[DFT (PBEsol)] interstitial C at the Σ3 (112)[1-10] symmetric tilt grain boundary in fluorite CoSi2, 0.96 solute atoms per nm² (remark: not checked against measurements): segregation energy from the same sort of site in bulk CoSi2 (negative if bound) (most stable site) = -1.08 eV